DFT results

| formula | symmetry | theory | result |
|---|---|---|---|
| EuBr₃·6H₂O | P2/c | r2SCAN+rVV10 | Bader volume averaged over Eu sites 15.4 Å3; Bader volume averaged over O sites 17.6 Å3; Bader volume averaged over H sites 2.2 Å3; Bader volume averaged over Br sites 40.1 Å3 |
| K₄Ni₃O₆ | P1 | r2SCAN+U | Bader volume averaged over K sites 20.1 Å3; Bader volume averaged over Ni sites 12.9 Å3; Bader volume averaged over O sites 15.3 Å3 |
| Y₂Ir₃Si | R-3m | r²SCAN | Bader volume averaged over Y sites 13.8 Å3; Bader volume averaged over Ir sites 21.4 Å3; Bader volume averaged over Si sites 12.4 Å3 |
| K₂NF₇ | P-1 | r²SCAN | Bader volume averaged over K sites 18.9 Å3; Bader volume averaged over N sites 8.9 Å3; Bader volume averaged over F sites 16.0 Å3 |
| LaPdO3 | Pnma | r²SCAN | Bader volume averaged over La sites 17.6 Å3; Bader volume averaged over Pd sites 11.9 Å3; Bader volume averaged over O sites 11.8 Å3 |
| Yb₇Au₃ | P6₃mc | r²SCAN | Bader volume averaged over Yb sites 23.8 Å3; Bader volume averaged over Au sites 39.1 Å3 |
| C₃H₉SBr | P2₁/m | r2SCAN+rVV10 | Bader volume averaged over C sites 10.7 Å3; Bader volume averaged over H sites 5.8 Å3; Bader volume averaged over S sites 18.9 Å3; Bader volume averaged over Br sites 41.6 Å3 |
| La₆Mg₂₂Al | Fm-3m | r²SCAN | Bader volume averaged over La sites 32.6 Å3; Bader volume averaged over Mg sites 23.0 Å3; Bader volume averaged over Al sites 52.3 Å3 |
| MgMnNiRh | F-43m | r²SCAN | Bader volume averaged over Mg sites 5.0 Å3; Bader volume averaged over Mn sites 11.9 Å3; Bader volume averaged over Ni sites 15.9 Å3; Bader volume averaged over Rh sites 21.6 Å3 |
| RaSrBiCmO6 | P-1 | r²SCAN | Bader volume averaged over Ra sites 25.9 Å3; Bader volume averaged over Sr sites 18.2 Å3; Bader volume averaged over Bi sites 12.7 Å3; mean Bader volume per curium atom 16.5 Å3; Bader volume averaged over O sites 15.0 Å3 |
| KIrV₂O₈ | C2/m | r²SCAN | Bader volume averaged over K sites 20.5 Å3; Bader volume averaged over Ir sites 10.9 Å3; Bader volume averaged over V sites 7.9 Å3; Bader volume averaged over O sites 16.7 Å3 |
| La2RhTe | P21/m | r2SCAN+rVV10 | Bader volume averaged over La sites 23.5 Å3; Bader volume averaged over Rh sites 29.8 Å3; Bader volume averaged over Te sites 40.3 Å3 |
| Cr3Si-type Nb₃Sb | - | r²SCAN | Bader volume averaged over Nb sites 16.8 Å3; Bader volume averaged over Sb sites 23.2 Å3 |
| VIr₄Ga₃ | I4/mmm | r²SCAN | Bader volume averaged over V sites 8.7 Å3; Bader volume averaged over Ir sites 18.0 Å3; Bader volume averaged over Ga sites 10.2 Å3 |
| Sr₃CaNb₂O₉ | P2₁/c | r²SCAN | Bader volume averaged over Sr sites 16.4 Å3; Bader volume averaged over Ca sites 10.9 Å3; Bader volume averaged over Nb sites 9.0 Å3; Bader volume averaged over O sites 14.2 Å3 |
| Sr₂RhPd₃Sb₄ | P-4m2 | r²SCAN | Bader volume averaged over Sr sites 19.4 Å3; Bader volume averaged over Rh sites 22.5 Å3; Bader volume averaged over Pd sites 22.5 Å3; Bader volume averaged over Sb sites 25.8 Å3 |
| Mn3Ni12Ga | P4/mmm | r²SCAN | Bader volume averaged over Mn sites 10.0 Å3; Bader volume averaged over Ni sites 11.4 Å3; Bader volume averaged over Ga sites 10.9 Å3 |
| C₁₂H₁₅NO₅S | P2₁ | r2SCAN+rVV10 | Bader volume averaged over C sites 9.3 Å3; Bader volume averaged over H sites 6.0 Å3; Bader volume averaged over O sites 16.2 Å3; Bader volume averaged over N sites 13.8 Å3; Bader volume averaged over S sites 5.4 Å3 |
| LaNi₂SbP | P4/nmm | r²SCAN | Bader volume averaged over La sites 20.6 Å3; Bader volume averaged over Ni sites 13.7 Å3; Bader volume averaged over Sb sites 24.3 Å3; Bader volume averaged over P sites 17.4 Å3 |
| Ba₂Pd₃Au | R-3m | r²SCAN | Bader volume averaged over Ba sites 23.5 Å3; Bader volume averaged over Pd sites 21.1 Å3; Bader volume averaged over Au sites 23.2 Å3 |
| CuZnP | R3m | r²SCAN | Bader volume averaged over Cu sites 14.2 Å3; Bader volume averaged over Zn sites 13.2 Å3; Bader volume averaged over P sites 20.7 Å3 |
| Ti3Pt2Ga | P4/mmm | r²SCAN | Bader volume averaged over Ti sites 10.5 Å3; Bader volume averaged over Pt sites 21.0 Å3; Bader volume averaged over Ga sites 19.7 Å3 |
| TiRuO₄ | Cmmm | r²SCAN | Bader volume averaged over Ti sites 7.0 Å3; Bader volume averaged over Ru sites 10.5 Å3; Bader volume averaged over O sites 11.4 Å3 |
| Na₂Cu₂TiTe₄ | C2/m | r2SCAN+rVV10 | Bader volume averaged over Na sites 10.1 Å3; Bader volume averaged over Cu sites 14.6 Å3; Bader volume averaged over Ti sites 11.4 Å3; Bader volume averaged over Te sites 39.3 Å3 |
| Cs₃Bi₂ScS₆ | C2/m | r2SCAN+rVV10 | Bader volume averaged over Cs sites 34.9 Å3; Bader volume averaged over Bi sites 22.3 Å3; Bader volume averaged over Sc sites 10.7 Å3; Bader volume averaged over S sites 30.5 Å3 |
| ErSI | Pmmn | r2SCAN+rVV10 | Bader volume averaged over Er sites 15.2 Å3; Bader volume averaged over S sites 31.5 Å3; Bader volume averaged over I sites 52.1 Å3 |
| TlTaSBr₄ | C2 | r2SCAN+rVV10 | Bader volume averaged over Tl sites 31.2 Å3; Bader volume averaged over Ta sites 12.4 Å3; Bader volume averaged over S sites 28.0 Å3; Bader volume averaged over Br sites 33.5 Å3 |
| ZrNiZn₂ | F-43m | r²SCAN | Bader volume averaged over Zr sites 13.8 Å3; Bader volume averaged over Ni sites 15.9 Å3; Bader volume averaged over Zn sites 14.5 Å3 |
| Ca₂GaGe₃ | Cm | r²SCAN | Bader volume averaged over Ca sites 14.4 Å3; Bader volume averaged over Ga sites 22.1 Å3; Bader volume averaged over Ge sites 26.5 Å3 |
| Ba₂Pd₆InSb | R-3m | r²SCAN | Bader volume averaged over Ba sites 29.4 Å3; Bader volume averaged over Pd sites 23.8 Å3; Bader volume averaged over In sites 21.5 Å3; Bader volume averaged over Sb sites 23.8 Å3 |
| CrAu₃ | Pmmn | r²SCAN | Bader volume averaged over Cr sites 11.2 Å3; Bader volume averaged over Au sites 18.9 Å3 |
| C8H6N2O4 | C2221 | r2SCAN+rVV10 | Bader volume averaged over C sites 9.0 Å3; Bader volume averaged over H sites 4.7 Å3; Bader volume averaged over O sites 16.1 Å3; Bader volume averaged over N sites 9.7 Å3 |